Computed values

[HSE06 on r2SCAN geometries] a-InGaZnO4 (low density, 5.24 g/cc), O atom (bonded to 1 In and 2 Zn; to 1 In, 1 Ga and 2 Zn without the defect; 2.14 Å from the defect) at an O vacancy (charge 0; the missing O was bonded to 1 In, 1 Ga and 1 Zn; nearest metals Zn at 1.6 Å, Ga at 1.8 Å, In at 2.5 Å, Zn at 2.6 Å and In at 3.1 Å) (remark: such values missed their lab check; a learned potential made the glass): ¹⁷O C_Q = 4.82 MHz